bare Ru(0001) following chlorine adsorption, 4.0 × 10¹⁴ cm⁻² Cl added, removal of one surface atom as RuCl3(g), lateral cell area of 0.76 nm² by rev-vdW-DF2//r2SCAN+rVV10 (remark: not checked against measurements; an upper bound) -> removal energy (at the easiest site found, with any ligands taken from the surface) 9.35 eV
clean Si(001)-2×1 terminated by a monolayer of As, neutral C atom on Si's site, 2.36 nm² slab cell by r2SCAN+rVV10 -> mean length of the C atom's bonds to the host (in the second atomic layer) 2.04 Å, mean length of the C atom's bonds to the host (in the third atomic layer (between the dimer rows)) 2.03 Å, mean length of the C atom's bonds to the host (in the third atomic layer (under a dimer row)) 1.96 Å, mean length of the C atom's bonds to the host (in the fourth atomic layer (between the dimer rows)) 2.02 Å, mean length of the C atom's bonds to the host (in the fourth atomic layer (under a dimer row)) 1.98 Å, mean length of the C atom's bonds to the host (in the sixth atomic layer) 2.01 Å
NH3-aided aqueous reaction of water with the InP model cluster In(OH)2(H2O)-PH2 that breaks the In–P bond, extra explicit H2O: 3, etchant: 1 mol/L, path: alternative to lowest found, mechanism: metal binds incoming group first by r2SCAN-D4/SMD//B3LYP-D4 (remark: this method missed its lab check; the metal has fewer neighbors than in many solids, so may react far more easily than its film; the metal may hold too few waters; ωB97M-V's barriers on metals are below measured ones) -> Gibbs energy barrier at 25 °C (largest rise from the reactants or any minimum reached first) 86.6 kJ/mol
Mg on the Ga site near the a-SiO2/a-InGaZnO4 heterointerface (interface model 2), 3.9 Å into the a-InGaZnO4 from interface 1 by hybrid DFT (HSE06) (remark: one site in one model; a metastable level; this method missed its lab check) -> transition level above valence band of amorphous InGaZnO4 (+1/0) 1.71 eV, transition level above valence band of amorphous InGaZnO4 (0/-1) 1.06 eV
SiI2N(C(CH3)(NCH3))(CH3)* → SiIN(C(CH3)(NCH3))(CH3)* + I* on the Si-terminated IrSi(011) surface (b < a < c) by harmonic transition-state theory on rev-vdW-DF2 (remark: this method missed its lab check on barriers; no saddle, as the path falls straight to the products) -> log10 of the forward rate constant in s⁻¹ (200 °C) 11.2, log10 of the forward rate constant in s⁻¹ (300 °C) 11.3, log10 of the forward rate constant in s⁻¹ (400 °C) 11.4, log10 of the backward rate constant in s⁻¹ (300 °C, per site at unit coverages) 4.6
dissociative electron attachment to gas-phase NSi2H6 yielding SiH3NSiH2⁻ + H, parent molecule: disilylaminyl radical by ωB97M-V//ωB97X-D3(BJ) (remark: not checked against measurements) -> thermochemical threshold energy at 0 K 0.76 eV
interstitial H at the coincidence interface of Al-terminated θ-CuAl2(001) with TiN(001), most stable site, one solute atom per 0.72 nm², matched at 1:4 surface cells, rotated by 0°, TiN strained by 0.3% and 0.3% by DFT (r2SCAN) (remark: an idealized interface, with no sites tried inside the TiN) -> shortest H-Ti distance from the solute 1.88 Å, shortest H-Al distance from the solute 1.95 Å, Voronoi volume of the H solute 11.7 Å³
tetragonal ScAg2 (I4/mmm, #139), r2SCAN-optimized geometry by DFT (r2SCAN) -> mean Fermi velocity 6.57 ×10⁵ m/s
gas-phase reaction ZnH(vinyl) → Zn + C2H4 by ωB97M(2)//PBE0-D3(BJ) (remark: not checked against measurements) -> reaction enthalpy at 298 K -27.2 kJ/mol
dried amorphous SiO2, with strained, exposed Si and 1.4 free OH per nm², surface Si atom (bonded to 3 O, and to O of the adsorbate; 3.0 Å below the adsorbate-free surface's top heavy atom) beside reacted acetone (inserted into a surface Si-O bond), coverage 0.69 per nm² by r2SCAN+rVV10 (remark: one small patch, and a learned potential made the glass; the surface is metastable, as it has a lower form; other products may be lower) -> shortest bond length Si-O 1.62 Å, longest bond length Si-O 1.63 Å, bond length Si-O (to the adsorbate) 1.62 Å
Pt(111) with adsorbed CH3CH2CH by optB88-vdW//rev-vdW-DF2 (remark: the same calculation in rev-vdW-DF2 missed its lab check) -> formation energy (against CH4(g) and H2(g)) 1.65 eV
bare Mo(110) surface against a hydroxylated ZrO2(-111) surface of the monoclinic phase, with 4.5 bridging OH per nm², initial uptake of MoCl5 after the inhibitor pyridine (100 Pa; a full layer wherever it stays), precursor partial pressure 10 Pa by transition-state theory on optB88-vdW//r2SCAN+rVV10 (no better than guessing on published processes) (remark: r2SCAN+rVV10 missed its lab check on sticking probabilities; first steps on ideal surfaces, not a film's selectivity; the limits are for a further step that takes 1 s or no time; this approach missed its lab check on selectivity; uptake on Mo(110) may be too high; uptake on ZrO2 may be too high) -> lower limit of log10 of the uptake rate on Mo(110) over that on ZrO2 (400 °C) -6.7, lower limit of log10 of the uptake rate on Mo(110) over that on ZrO2 (550 °C) -8.7, upper limit of log10 of the uptake rate on Mo(110) over that on ZrO2 (400 °C) 0.0, upper limit of log10 of the uptake rate on Mo(110) over that on ZrO2 (550 °C) 0.0
Cu ad-cluster of 2 atoms on Ta(110), most stable configuration found, no reaction with the surface by RPBE (remark: the same calculation in r2SCAN+rVV10 missed its lab check) -> binding energy per atom against isolated adatoms (positive if bound) 0.02 eV, energy to detach one atom as an isolated adatom 0.03 eV, energy per atom relative to the bulk metal -0.24 eV, binding energy per atom against free atoms (positive if bound) 3.27 eV
monoclinic HfO2 (P2_1/c, #14), technetium replacing hafnium, overall spin moment 1 μB when the defect charge is +2, 2 μB when it is +1 by hybrid DFT (HSE06) (remark: such values missed their lab check) -> emission width at 0 K (electron capture at charge +2) 0.53 eV
atomistic model 4 of SiO2 on the (001) surface of silicon, Si atom (bonded to 5 O at 1.66 to 1.81 Å; 1.8 Å from the defect's centre; 3.9 Å into the amorphous SiO2 from the interface) at an O dangling bond (backed by one Si) (charge -1; 3.1 Å into the amorphous SiO2 from the interface) in a stack by HSE06 ΔSCF (remark: atoms' shifts narrowly missed their lab check; one small model of the interface; the frozen core made Si's shifts 12% too large in test molecules) -> core-level Si 2p binding-energy shift (relative to the same atom without the defect) -1.07 eV
interstitially O-doped (101) twin boundary in MnP-type NiSi, 0.99 at/nm² of solute by RPBE (remark: not checked against measurements; a lower structure may exist) -> segregation energy from the same sort of site in bulk NiSi (negative if bound) (most stable site) -1.15 eV
non-crystalline InGaZnO4 formed by cooling at 3 kelvin per picosecond, O atom (bonded to 3 In and 1 Zn; 3.26 Å from the defect) at interstitial H (charge +1; as a hydroxyl; nearest metals In at 2.3 Å, Zn at 2.4 Å, Zn at 2.4 Å, Ga at 2.7 Å and In at 2.8 Å) by LAK on r2SCAN geometries (remark: such values missed their lab check; a learned potential made the glass; includes a lasting rearrangement of the glass; the sign means little, as η is near 1) -> quadrupole coupling C_Q of ¹⁷O 1.33 MHz
Si(110), with one H on each top Si atom, after adsorbing 3.2 H per nm², removal of one surface atom as SiH3(g), 1.25 nm² cell by rev-vdW-DF2//r2SCAN+rVV10 (remark: not checked against measurements; a rebuilt layer, which a real surface needn't reach; an upper bound) -> removal energy (at the easiest site found, with any ligands taken from the surface) 3.02 eV
α-Al2O3(0001) (hydroxylated, bridging OH: 15.3 nm⁻²), band of the bend of OH bonded to two Al (the 3rd highest in wavenumber of 3 such; 2 modes per cell) at the reacting site before the step O-H* + MoF6 → O-MoF5* + HF, lateral cell size 1.4 nm² by r2SCAN+rVV10 (remark: such values missed their lab check in r2SCAN+rVV10; less sure, as it couples to atoms that were held) -> harmonic wavenumber (intensity-weighted mean) 763 cm-1, harmonic wavenumber with D in place of H 610 cm-1
a-InGaZnO (In:Ga:Zn = 1:1:2), O atom (bonded to 1 Ga and 2 Zn; 3.03 Å from the defect) at an O vacancy holding one H (charge +1; as H on metal; the missing O was bonded to 1 In, 1 Ga and 1 Zn; nearest metals Ga at 1.6 Å, In at 2.1 Å, Zn at 2.4 Å, Zn at 3.2 Å and Zn at 3.3 Å) by DFT (r2SCAN) (remark: not checked against measurements; a learned potential made the glass; without the cell's charged background, about 0.2 eV higher per unit of positive charge; with the core hole its sign may differ) -> initial-state O 1s binding-energy shift (relative to its element's mean in the defect-free film) -0.16 eV, initial-state O 1s binding-energy shift (relative to the same atom without the defect) 0.12 eV
beta-Si3N4, carbon-phosphorus pair (C_N–P_Si), defect charge -1, S = 1/2, N position (3 × Si, d_avg = 1.74 Å), ~Cs point symmetry by r2SCAN on HSE06 geometries (remark: this charge is never the stable one) -> net spin on all the C atoms 0.02 electrons, net spin on all the N atoms 0.42 electrons, net spin on all the P atoms 0.40 electrons, net spin on all the Si atoms 0.16 electrons
triclinic ordered Hf0.5Zr0.5O2 (P-1, #2), tantalum in an interstitial position, ordered alloy by G0W0 from r2SCAN + r2SCAN relaxation energies (remark: a lower state may be missing; spin-orbit coupling matters here, and is left out; less sure for a partly filled d or f shell; the host's gap may be too narrow; not converged with the cell's size; not checked against measurements) -> transition level above valence band (+3/+2) 3.31 eV, transition level above valence band (+2/+1) 4.04 eV
AlN, platinum replacing aluminum by hybrid DFT (HSE06) (remark: spin-orbit coupling matters here, and is left out; less sure for a partly filled d or f shell; the host's gap may be too narrow) -> transition level above valence band (+2/+1) 0.60 eV, transition level below conduction band (+2/+1) 4.99 eV, transition level above valence band (+1/0) 1.62 eV, transition level below conduction band (+1/0) 3.98 eV, transition level above valence band (0/-1) 2.82 eV, transition level below conduction band (0/-1) 2.78 eV
gas-phase reaction GeH3(OH) → GeH2 + H2O by ωB97M(2)//PBE0-D3(BJ) (remark: not checked against measurements) -> reaction enthalpy at 298 K 169.9 kJ/mol
pseudomorphic Al0.25Ga0.75N/GaN(0001), Al atom (bonded to 4 N at 1.85 to 2.13 Å; 2.0 Å from the defect's centre; 0.7 Å into the Al0.25Ga0.75N from the interface at the Ga face (0001) of GaN) at interstitial H (charge +1; 2.7 Å into the Al0.25Ga0.75N from the interface at the Ga face (0001) of GaN) in a stack by PBEsol ΔSCF on HSE06 geometries (remark: atoms' shifts narrowly missed their lab check; one small model of the interface; the alloy is an ordered stand-in; the frozen core made Al's shifts 12% off in test molecules) -> core-level Al 2p binding-energy shift (relative to the same atom without the defect) 0.88 eV, initial-state part of the Al 2p shift (relative to the same atom without the defect) 0.93 eV, final-state (screening) part of the Al 2p shift (relative to the same atom without the defect) -0.05 eV
amorphous In-Zn oxide (In:Zn = 1:2), In atom (with a share of the trapped electrons; neighbours O at 2.14, 2.15 and 2.17 Å; nearest metal Zn at 2.63 Å; 1.3 Å from the defect) at an O vacancy (charge 0; the missing O was bonded to 1 In and 3 Zn; nearest metals In at 1.3 Å, Zn at 1.7 Å, Zn at 2.4 Å, Zn at 2.6 Å and Zn at 3.5 Å) by DFT (r2SCAN) (remark: not checked against measurements; a learned potential made the glass; with the core hole its sign may differ) -> initial-state In 1s binding-energy shift (relative to its element's mean in the defect-free film) 0.72 eV, initial-state In 1s binding-energy shift (relative to the same atom without the defect) 0.63 eV
P-4m2 phase of Si3Ge in which boron substitutes for 12.5% of the germanium atoms (1.5×10²¹ dopants per cm³), ordered alloy supercell, periodic charge-neutral doping, pristine r2SCAN lattice constants, SOC not included by DFT (r2SCAN) (remark: not checked against measurements) -> Fermi level below the valence band edge (undoped host with as many holes in jellium) 0.428 eV
O interstitial in 2:1:2 (In:Ga:Zn) amorphous In-Ga-Zn oxide, at a site where it rests at charge 0 as a peroxide ion, with O bonded to Ga at 2.12 Å, In at 2.23 Å, and O bonded to Ga at 1.94 Å, Zn at 1.97 Å by DFT (r2SCAN) (remark: a learned potential made the glass; not checked against measurements, and a related check on crystals missed; a single hole may be bound too weakly; one site in one model) -> effective correlation energy U -0.30 eV
zinc blende AlP (F-43m, #216), gallium replacing aluminum, BTE-RTA at 300 K, neutral defect density of 1e20 cm^-3 by HSE06 (partly with r2SCAN force constants) + T-matrix and Boltzmann transport (remark: the same calculation in r2SCAN missed its lab check) -> phonon frequency (below which 50% of the heat is carried) 2.6 THz, phonon mean free path (below which 50% of the heat is carried) 140 nm
elementary step CHNH* + * → CNH* + H* on Cu(111) by optB88-vdW//rev-vdW-DF2 (remark: the same calculation in rev-vdW-DF2 missed its lab check) -> activation barrier from the adsorbed reactant 1.01 eV
elementary step CH3NH* + * → CH2NH* + H* on Ni(111) by r2SCAN+rVV10//rev-vdW-DF2 (remark: the same calculation in rev-vdW-DF2 missed its lab check) -> activation barrier from the adsorbed reactant 0.71 eV
single-layer NbOCl2 with the NbOI2-type structure, at -2% strain along the halogen-bridged axis with the other axis held, relaxed from a polar start by DFT (LDA) (remark: not checked against measurements) -> 2D stress along the metal-oxygen chain axis (positive if tensile) -0.07 N/m, 2D stress along the halogen-bridged axis (positive if tensile) -1.37 N/m